First-principles data

B-doped Σ7 (213̄0)[0001] symmetric tilt grain boundary of hcp Ru, substituting for Ru 1.6 Å from the boundary plane, one solute atom per 0.61 nm² by r²SCAN (remark: this method missed its lab check) → solute trapping energy relative to an interstitial site in bulk Ru, negative if trapped -0.62 eV